Computed values

crystal & symmetry & method & result \\
\hline
In2GaBi3 & I-4m2 & PBEsol & formation energy per atom 0.06 eV atom⁻¹ \\
Ca2Cu3 & Immm & r2SCAN & room-temperature resistivity 13.4 uOhm cm \\